First-principles data

| Formula | Space group | Functional | MgHgPb2As4–MgHgGe2As4 mixing energy (I-4 endmembers as reference) [meV/atom] |
|---|---|---|---|
| Mg2Hg2Pb3GeAs8 | C2, monoclinic | DFT (r2SCAN) | 9.025 |
| Mg2Hg2PbGe3As8 | C2, monoclinic | GAM | 10.76 |